* monoclinic Zn₂Au₃Pd in C2/m: DFT (r2SCAN) lightness (L*) 85, color coordinate a* 2, b* 9, CIELAB chroma 9